Calculated properties

α-cristobalite SiO2(101) with 4.9 single silanols per nm², reaction O-Ti(C5H5)(NMe2)2* + H2O → O-Ti(C5H5)(NMe2)(OH)* + HNMe2 (co-reactant's ligand exchange; following O-H* + TiCp(NMe2)3 → O-Ti(C5H5)(NMe2)2* + HNMe2; the grafted Ti is bonded to one O of the surface), 1.63 nm² cell by transition-state theory on HSE06-D3(BJ)//r2SCAN+rVV10 with a ωB97M-V cluster correction (remark: r2SCAN+rVV10 missed its lab check on barriers; a higher saddle may lie on the way; a lower path may exist) => lg(k/s⁻¹) for passage over the barrier from the adsorbed state at 300 °C 4.6, lg(k/s⁻¹) for passage over the barrier from the adsorbed state at 400 °C 5.8